Computed values

compound & space group & system & theory & remark & result \\
\hline
K2ZnGeSe4 & I-42m, tetragonal & - & DD-r²SCANH with spin-orbit coupling & - & calculated E_gap 3.08 eV \\
Ag2HgSnTe2Se2 & C2, monoclinic & (100)-oriented surface & r²SCAN+rVV10 & - & ionisation energy 5.12 eV \\
Mg3Sn2 & R-3c & - & DFT-r2SCAN & - & crystal density 4.11 g/cm^3; energy above the convex hull of competing phases 86 meV per atom; E_coh 2.48 eV per atom; N(EF) 0.16 per eV per atom \\
chalcopyrite ZnSnN2 & I-42d & (102) surface & DFT-r2SCAN & - & specific surface energy 1.76 J/m2 \\
BeXeF2 & C2221 & - & DFT-HSE06 & - & calculated E_gap 7.12 eV \\
C15 LaMg2 & - & spin-orbit: if heavy & linear response in r²SCAN & - & r2SCAN electron-phonon coupling constant λ including any spin-orbit correction 0.56 \\
Sr4PbO5 & C2/m, monoclinic & - & DFT-HSE06 & - & calculated E_gap 3.88 eV \\
Ag3PSe4 & Pmn21, orthorhombic & temperature: 600, bands: hse06, doping: 21 & r²SCAN's bands fitted to HSE06's (with spin-orbit coupling) & - & HSE06+SOC band gap of the bands used (negative for band overlap) 1.41 eV \\
TlYO3 & P63cm, hexagonal & - & DFT-r2SCAN & - & cell volume per atom 14.9 Å3/atom \\
Pa2TlC & R-3m, rhombohedral & - & DFT-r2SCAN & - & E_f -0.29 eV per atom \\
Mn3Fe2As2S & I4/mmm, tetragonal & (001)-oriented surface & DFT-r2SCAN & - & specific surface energy 0.48 J/m2 \\
Na2CaNb4O8 & Cmce, orthorhombic & - & DFT-HSE06 & - & E_f -2.51 eV per atom \\
Ag2NOF7 & P21 & - & r²SCAN+rVV10 & - & rigidity modulus 11 GPa; Young's modulus (Y) 30 GPa \\
PbBi6S4 & R-3m & gap: HSE06, wavelength: 365, period: 100, width: 30, height: 150 & an index that was given by hand & with an index that was given by hand & ER of the wire-grid polarizer (WGP) at 365 nm 61.3 dB; transmission of the wire grid at 365 nm 58 %; index of refraction of the film at 365 nm 4.01; Im(ñ) of the film at 365 nm 2.56 \\
MgCd2ZnAs4 & P21, monoclinic & - & DFT-HSE06 & - & calculated E_gap 0.83 eV \\
Ti2TaN3 & P63/mmc, hexagonal & - & DFT-r2SCAN & - & spectral bandwidth of optical hyperbolicity 0.00 eV; CIELAB chroma 22; CIELAB L* 83; CIE a* 0.00; b* value 22; smallest principal value of ħω_p 2.25 eV \\
Li2Ti3O6 & Fddd, orthorhombic & - & DFT-r2SCAN & - & ΔR between polarizations at 555 nm 1 points \\
RbK3Mg2Sb2 & P4mm & - & DFT-r2SCAN & - & bulk modulus 11 GPa \\
In4Se3 & Pnnm & temperature: 600, bands: hse06, carriers: electrons, doping: 19 & r²SCAN's bands fitted to HSE06's (with spin-orbit coupling) & - & band gap used in the calculation (HSE06 with spin-orbit coupling) 0.69 eV \\
Sc2Hf4C7 & I4/mmm, tetragonal & - & linear response in r²SCAN & - & electron-phonon coupling constant λ 0.37 \\
AgCuF4 & P-1 & - & r²SCAN+U & - & cell volume per atom 13.2 Å3/atom \\
RePt2 & P-3m1, trigonal & (0001)-oriented surface & r²SCAN+rVV10 & - & specific surface energy 2.06 J/m2 \\
CsRbLuGaO4 & Pca21, orthorhombic & (010)-oriented surface & DFT-r2SCAN & - & specific surface energy 1.18 J/m2 \\
NbReSi & P-62m, hexagonal & spin-orbit: if heavy & Eliashberg theory (on r²SCAN's linear response, with PBEsol's spin-orbit correction) & - & intrinsic coherence length ξ0 (r²SCAN, SOC-corrected where applicable) 20 nm; r2SCAN Fermi-surface spread of the superconducting gap Δk, including any spin-orbit correction 38 %; electron–phonon coupling constant times mean square phonon energy (r2SCAN, including any spin–orbit correction) 363 meV² \\